First-principles data

Crystal; Space group; System; Functional; Remark; Result
an isolated pair of neutral V and Au atoms; -; lowest electronic state found, relative to the separate atoms; scalar-relativistic LDA; not checked against measurements; "pair potential V(r) at r = 0.7 Å 721.0 eV; pair potential V(r) at r = 0.8 Å 416.2 eV; pair potential V(r) at r = 0.9 Å 248.7 eV; pair potential V(r) at r = 1 Å 152.2 eV; pair potential V(r) at r = 1.1 Å 94.09 eV; pair potential V(r) at r = 1.2 Å 58.47 eV"
amorphous phase of In-Ga-Zn-O with 1:1:4 cation stoichiometry; -; "O atom (bonded to 4 Zn; 3.06 Å from the defect) at an O vacancy holding one H (charge +1; as H on metal; the missing O was bonded to 1 In and 2 Zn; nearest metals Zn at 1.8 Å, In at 2.0 Å, Zn at 3.0 Å, Zn at 3.1 Å and Ga at 3.1 Å)"; LAK on r2SCAN geometries; "such values missed their lab check; a learned potential made the glass"; ¹⁷O quadrupole coupling C_Q (eQV_zz/h) 3.03 MHz
reaction Ru(acac)3* → Ru(CH3C(O)CC(CH3)O)(acac)2* + H* on Ru/Si-terminated CsCl-type RuSi(110); -; acac: acetylacetonate; rev-vdW-DF2; this method puts whole depositions too far uphill; ΔrE for separately adsorbed species -1.22 eV
second intermediate minimum on the reaction profile for Si–N scission by HF2⁻ in the water-solvated silicon nitride model cluster SiF3-NHSiH3; -; "3 further explicit waters, etchant at 1 mol/L, associative path; at this point: adduct"; ωB97M-V/SMD//B3LYP-D4; -; "Si–N(leaving group) Wiberg bond index 0.58; IAO partial charge of the central Si 2.04 e; net atomic charge of the leaving N from IAO population analysis -1.01 e"
thermal ALD of CuAl2 on Al-terminated θ-CuAl2(001) from [Cu(Me-amd)]2, then Al(CH3CH(CH2)CH3)3; -; doses: 10 Pa for 2 s then 100 Pa for 10 s, with 5 s purges, Me-amd: N,N'-dimethylacetamidinate; a mean-field microkinetic model on rev-vdW-DF2 (worse than guessing on published processes); "this model missed its lab check; growth from the precursor alone may be false; the precursor already loosens a ligand as it lands; the model has no sink for the precursor's carbon, so any that stays limits growth; saturation is unsure, as dense layers rebuild the surface; no growth of CuAl2, with solid C favoured; that may be false, as this functional puts deposition too far uphill; the co-reactant alone keeps depositing its own metal; a gap in growth may be false, as a full layer can jam in the model"; "net Al deposition per ALD cycle at 400 °C 0.00 atoms/nm²; net Cu deposition per ALD cycle at 400 °C 0.00 atoms/nm²"
bare Co(0001); -; "reaction CoCp2 → C10H9Co* + H* (by C-H scission; CoCp2 = bis(cyclopentadienyl)cobalt) at a full inhibitor layer of aniline (bound by aniline → C6H6N* + ½ H2; 2.0 per nm²), less one molecule per cell,, 1.47 nm² cell, gas at 10 Pa"; transition-state theory on r2SCAN+rVV10; "not checked against measurements; an unconfirmed saddle; assumes that the H is carried off; its electronic state is in doubt; with estimated vibrations"; "log10(r_net / s⁻¹) per site at 150 °C, competing reactions neglected 4.3; log10(r_net / s⁻¹) per site at 250 °C, competing reactions neglected 4.2; log10(r_net / s⁻¹) per site at 350 °C, competing reactions neglected 3.9"
germanium (100) surface, initially bare with p(2×2) buckled dimers, with 9.4 × 10¹⁴ Br atoms/cm² adsorbed; -; removal of one surface atom as GeBr2(g), A = 1.28 nm² per surface cell; RPBE//r2SCAN+rVV10; "not checked against measurements; a rebuilt layer, which a real surface needn't reach; an upper bound"; E_removal (easiest site found, any ligands from the surface) -0.18 eV
gaseous Pt(OH)2⁺; -; doublet, cation of: dihydroxoplatinum; ωB97X-D3(BJ); a ground state's spin is unsure; "Hirshfeld charge of the platinum atom 0.84 e; net charge of each hydroxo group from Hirshfeld population analysis 0.08 e; Hirshfeld ρs(Pt) 0.74; Hirshfeld Nα − Nβ for each hydroxo ligand 0.13"
anatase TiO2; I41/amd; Al on Ti's site next to a vacancy of O, charge +2, spin 1/2, about C1 symmetry, nucleus: O with 3 Ti at 2.05 to 2.23 Å, with the most spin; DD-PBE0 on HSE06 geometries; the defect's images may have set the spin's place; "isotropic ¹⁷O HFCC -41.9 MHz; anisotropic ¹⁷O hyperfine coupling constant b (A∥ = a + 2b) -123 MHz; ¹⁷O NQCC -13.6 MHz; site spin magnetisation (Voronoi-cell integration) 0.840 electrons"
H-passivated Si(001)-(2×1) with one C atom immediately below the reaction site; -; "reaction SiH4(g) + H* → SiH3* + H2(g) (exchange with a surface group; the molecule's Si atom gives one of its own H atoms to the leaving group, and takes the surface's) at a surface Si atom, lateral cell area of 2.36 nm²"; transition-state theory on rev-vdW-DF2//r2SCAN+rVV10; not checked against measurements; "decadic logarithm of the rate per available site in 1/s, from the gas phase over the barrier, at 1 Torr and 400 °C -10.3; decadic logarithm of the rate per available site in 1/s, from the gas phase over the barrier, at 1 Torr and 600 °C -6.7; decadic logarithm of the rate per available site in 1/s, from the gas phase over the barrier, at 1 Torr and 800 °C -4.4; decadic logarithm of the rate per available site in 1/s, from the gas phase over the barrier, at 1 Torr and 1000 °C -2.8"
first transition state in the aqueous cleavage of the Si-O bond of Si(OH)F2-OSiH3 (a cluster model of SiO2) by HO2⁻ (keeping its O-O bond); -; "3 further explicit waters, etchant at 1 mol/L, associative path; at this point: Si-O forms"; ωB97M-V/SMD//B3LYP-D4; -; "Si–O(leaving group) Wiberg bond index 0.75; IAO partial charge of the central Si 2.02 e; net atomic charge of the leaving O from IAO population analysis -1.01 e; Wiberg bond index (WBI) for the incipient Si–O bond 0.13"
gaseous HfF2(NH2); -; name: amidodifluorohafnium; ωB97M-V without VV10//ωB97X-D3(BJ); not checked against measurements; mean static electronic polarisability 8.63 Å^3
gaseous CrS3; -; name: chromium trisulfide; binary-encounter-Bethe (BEB) theory on Hartree-Fock orbitals with an ωB97M-V threshold; "not checked against measurements; its ionization threshold is unsure; Hartree-Fock's electronic state may differ from DFT's; spin-contaminated"; "Maxwell-averaged electron ionisation rate coefficient ⟨σv⟩ at Te = 2 eV 3.9e-16 m³/s; Maxwell-averaged electron ionisation rate coefficient ⟨σv⟩ at Te = 3 eV 3.1e-15 m³/s; Maxwell-averaged electron ionisation rate coefficient ⟨σv⟩ at Te = 5 eV 1.9e-14 m³/s; Maxwell-averaged electron ionisation rate coefficient ⟨σv⟩ at Te = 10 eV 9.6e-14 m³/s"
clean W(110); -; "reaction [CHO2]* + Hf(NMe2)4 → NMe2* + [CHO2]Hf(NMe2)3* (Hf(NMe2)4 = tetrakis(dimethylamido)hafnium) at a full inhibitor layer of HCOOH (bound by HCOOH → CHO2* + ½ H2; 7.4 per nm²), less one molecule per cell,, supercell area 1.48 nm², p_gas = 10 Pa"; transition-state theory on rev-vdW-DF2//r2SCAN+rVV10; "not checked against measurements; an unconfirmed saddle; the product can fall back, so it assumes a further step that takes 1 s; with estimated vibrations"; "log10(r_net / s⁻¹) per site at 150 °C, competing reactions neglected -21.6; log10(r_net / s⁻¹) per site at 250 °C, competing reactions neglected -18.8; log10(r_net / s⁻¹) per site at 350 °C, competing reactions neglected -17.6"
aqueous oxidation of the Si-H bond of Si(OSiH3)3-H (a cluster model of silicon's native oxide) by H2O2 with HF; -; 3 additional explicit water molecules, 1 M preassociated etchant, stepwise oxidation; ωB97M-V/SMD//B3LYP-D4; "this method missed its lab check; in ωB97M-V/SMD it lies below a neighboring minimum, so is no barrier from that side"; ΔG‡(TS1) vs. separated reactants (Si–O formation + H transfer, 25 °C) 78.6 kJ/mol
NbAl3; I4/mmm, no. 139; (102) surface, axes: 3.8 × 3.8 × 8.6 Å; r2SCAN+rVV10//rev-vdW-DF2; not checked against measurements; specific surface energy 2.58 J m⁻²
regular Si–Si bond near the Si(001)/Si4O5N2 interface; -; 0.1 Å into the amorphous Si4O5N2 from interface 2, total charge +1, reaction: Si-H-Si → Si-Si + H on a nearby anion; HISS; "one path at one site in one model; an end point may not be fully relaxed; the path dips below its start; the products have a lower arrangement; not checked against measurements"; reaction energy 0.06 eV
Al_Si in the W(110)/a-SiO2/W(110) stack with 1.8 excess O per nm²; -; in the a-SiO2 dielectric, 9.5 Å from the terminating plane of the electrode at interface 1, first shell of 4 O, density per area 8.8×10¹³ cm⁻²; LAK; "one site in one model; a lone defect's would differ; not checked against measurements"; formation energy at the electrode's Fermi level (against fcc Al and Si) -0.05 eV
the aqueous equilibrium [Pb(H2O)6]²⁺ + F⁻ ⇌ [PbF(H2O)3]⁺ + 3 H2O; -; -; r2SCAN-D4/SMD//B3LYP-D4 with 12 explicit outer waters; "the same calculation in ωB97M-V/SMD missed its lab check; the method's mean absolute error on like measurements is 1.9 log units"; binding constant expressed as log10 K at 25 °C 1.6
polar orthorhombic (Pca21) HfO2 with Fe on 18.8% of the cation sites and compensating vacancies on 4.69% of the O sites; -; stress-free, one quasi-random Hf26Fe6O61 cell; DFT-PBEsol; the gap is narrow, which makes responses unsure; "mean static k value at fixed strain 25.8; εa at fixed strain (static, long axis) 21.6; static dielectric constant along b at fixed strain 27.0; low-frequency dielectric constant along [001], the polar axis, at constant strain 28.9"
the gas-phase reaction CH2CHOH → CH2CHO + H; -; -; a collision-limit estimate on r2SCAN-D4//PBE0-D3(BJ) with Lindemann falloff; not checked against measurements; log10 of an upper bound on the rate constant in s⁻¹ at 300 °C, in 100 Pa of N2 -14.5
O at the coincidence interface of Mo(110) with N-terminated WC-type TaN(0001); -; one solute atom per 1.05 nm², matched at 15:14 surface cells, rotated by 0.4°, TaN strained by 1.4% and -0.7%; DFT-r2SCAN; "not checked against measurements; an idealized interface, with no sites tried inside the TaN; the fracture surfaces are metastable; the host has moments that may be an artifact"; interstitial-solute segregation energy to the Mo fracture surface from bulk molybdenum (negative for favorable segregation) -4.68 eV
single Cl-for-O substitution in an amorphous oxide with cation composition In:Ga:Zn = 1:3:6; -; O site, original bond lengths 1.83 Å (Ga) and 1.94, 1.94, 2.40 Å (Zn); HISS; "a learned potential made the glass; not checked against measurements; one site in one model; includes a lasting rearrangement of the glass"; (+/-) level's depth below the conduction band minimum -0.44 eV
SiI3N(C(CH3)(NCH3))(CH3) on the NiSi(111) surface terminated by both Ni and Si; -; -; RPBE//rev-vdW-DF2; "the same calculation in rev-vdW-DF2 missed its lab check; a lower, chelated state may have been missed; some starts fell apart, so it may be short-lived"; "adsorption energy E_ads (negative = bound) 0.88 eV; formation energy relative to CH4(g), NH3(g), SiH4(g), HI(g) and H2(g) 4.18 eV"
loss of H⁺ and H2O from the neutral complex [Si(C2HO4)(OH)3(H2O)] to form [Si(C2O4)(OH)3]⁻ in water; -; ligand, in any protonation state: oxalate; LC-ωPBE-D3(BJ)/SMD//B3LYP-D4 with no outer waters and a literature proton hydration energy; "the same calculation in ωB97M-V/SMD missed its lab check; the method's mean absolute error on like measurements is 4.1 log units"; −log Ka at 25 °C -6.2
reaction Al(Me-amd)(CH3)2* → Al(Me-amd)(CH3)* + CH3* on Ni(111); -; Me-amd: N,N'-dimethylacetamidinate; harmonic transition-state theory on optB88-vdW//rev-vdW-DF2; the same calculation in rev-vdW-DF2 missed its lab check on barriers; "base-10 logarithm of the forward reaction rate constant in s⁻¹ at 200 °C 10.9; base-10 logarithm of the forward reaction rate constant in s⁻¹ at 300 °C 11.1; base-10 logarithm of the forward reaction rate constant in s⁻¹ at 400 °C 11.3; common logarithm of the rate constant of the back reaction in s⁻¹ per site, at 300 °C and unit coverages 8.4; log10 γ at 300 °C, γ = reaction probability per gas-surface collision 0.0"
InGaZnO4 (R3m) with Hf on 6.25% of the Zn sites (7.7×10²⁰ cm⁻³); -; crystal with Ga and Zn in separate layers, periodic array of neutral dopants, at the undoped r2SCAN lattice, no spin-orbit coupling; DFT-r2SCAN; the same calculation in HSE06 missed its lab check; calculated doping-induced band gap change between the host-like band edges 0.035 eV
O-deficient site (V_O) with 2 F added, close to the a-Al2O3/a-SiO2 interface; -; 0.6 Å into the a-Al2O3 from interface 1; DFT-r2SCAN; "one site in one model; not checked against measurements"; "energy gained by binding 2 separate interstitial F atoms from 4.7 Å into a-SiO2 (positive if bound), EF at the middle of the a-Al2O3 band gap 5.29 eV; binding energy (positive if bound) relative to 2 separate atoms of interstitial F 4.7 Å into the amorphous SiO2, Fermi level at the CBM of amorphous Al2O3 0.92 eV"
polar orthorhombic (Pca21) ZrO2 with Ba on 3.12% of the cation sites and compensating vacancies on 1.56% of the O sites; -; clamped to the polar phase's (111) plane at 0% biaxial strain, in its own lowest orientation, one quasi-random Zr31BaO63 cell; r2SCAN+rVV10; -; "Bader charge of Ba (average) 1.53 e; Bader charge of Zr (average) 2.68 e; Bader charge of O (average) -1.34 e"
planar-constrained layered hexagonal phase of Al0.67Sc0.33N with 8.33% of the cations replaced by Be and 8.33% of the anions by O; -; fully relaxed Al28Sc16Be4N44O4 supercell, one special quasi-random structure; HSE06 on r2SCAN+rVV10 geometries; not checked against measurements; energy relative to the wurtzite phase 92.8 meV per formula unit
layered hexagonal Zn0.67Mg0.33O (layers constrained to be planar) doped with 4.17% Na on the cation sublattice and charge-compensated by 2.08% vacancies on the O sublattice; -; fully relaxed Zn30Mg16Na2O47 supercell, one special quasi-random structure; DFT-r2SCAN; not checked against measurements; energy relative to the wurtzite phase 36.4 meV per formula unit
c-Si; -; magnesium at an interstitial site (Mg_i), total spin moment of 0 μB in the +2 charge state and 1 μB in the +1 charge state; DD-r2SCAN; depends on the cell's size; "ΔQ (+2/+1) 0.22 amu^½ Å; max. atomic displacement, +2/+1 0.01 Å"